First-principles data

K8Sc9Zr18O18N18 (P3m1) | r2SCAN | volume per atom 13.1 Å3/atom
NdScNi (Pnma, no. 62), (010) slab, spin-unpolarized | r2SCAN+rVV10 | E_surf 1.37 J/m2
HgSb2O6 (P-31m) | r2SCAN+rVV10 | ρ_calc 7.58 g/cm3 | cohesive energy E_c 3.90 eV per atom
CoNi2Ga3 (P-3m1, no. 164), spin-unpolarized | r2SCAN | ρ_calc 9.04 g/cm3 | cohesive energy E_c 4.03 eV per atom | electronic DOS g(E_F) 0.743 per eV per atom
KIn9As8Te2 (I-4m2, no. 119) | r2SCAN+rVV10 | volume per atom 29.6 Å3/atom
Mg16PdTi15O48 (R3, no. 146) | r2SCAN | B_0 178 GPa
CdSiTe3 (P4_2/mnm, no. 136) | G0W0@r2SCAN (with r2SCAN's spin-orbit coupling added) | smallest direct bandgap in single-shot GW (G₀W₀) with spin–orbit effects 2.15 eV | theoretical energy difference between the lowest direct and fundamental quasiparticle gaps (G₀W₀ including spin–orbit coupling) 0.04 eV
CsCaAlTe3 (Cmcm, no. 63), (152) slab | r2SCAN+rVV10 | E_surf 0.40 J/m2